DFT results

crystal  space group  theory  total magnetic moment per atom [μ_B/atom]
cubic Hf1 O8 Sr6  Fm-3m  DFT-HSE06  0.00